crystal  system  functional  remark  result
amorphous InGaZnO4 with a low mass density of 5.24 g cm⁻³  O atom (of a hydroxyl; neighbours Zn at 1.97 Å (which has 5 O), In at 2.14 Å (6 O); H at 0.978 Å; 0.98 Å from the defect) at interstitial H (charge -1; as a hydroxyl; nearest metals Zn at 2.5 Å, In at 2.7 Å, In at 2.9 Å, Zn at 3.0 Å and In at 3.4 Å)  r2SCAN ΔSCF  a learned potential made the glass; the structure isn't a minimum in HSE06; it may ionize in a larger cell; metals trap two of the electrons, and in HSE06 such forms are almost never as stable as charge +1; without the cell's charged background, about 0.2 eV higher per unit of positive charge  ΔBE(O 1s) relative to the O mean in the defect-free film 0.05 eV
α-quartz SiO2  complex of a Si-site vacancy and a Hf dopant on a Si site, charge 0, atom: O with 2 O at 1.44 to 1.48 Å and 1 Hf at 2.44 Å, part of the defect  HSE06 ΔSCF on r2SCAN geometries  such values missed their lab check  O 1s XPS chemical shift relative to the defect-free host 4.25 eV